DFT results

Compound  Space group  Functional  Remark  Result
lithium magnesium platinum germanide (Li₃MgPt₂Ge₂)  R3m, No. 160  DFT-PBEsol  -  net spin moment 0.0 μB per atom
Sr₆N₃Br₂F  P3̄m1, No. 164  at 0 K, the Pockels tensor  -  largest linear electro-optic coefficient at constant strain 0.00 pm/V; constant-strain n³r normalised by the permittivity along the field for the most favourable direction 0.00 pm/V; max. n³r^S 0.00 pm/V
CaLaBe4C4  P4/mmm  DFT-r2SCAN  -  net spin moment 0.0 μB per atom
silver tricyanomethanide  Cmcm, No. 63  DFT-r2SCAN  without LO-TO splitting  highest Γ-point phonon frequency 2310 cm^-1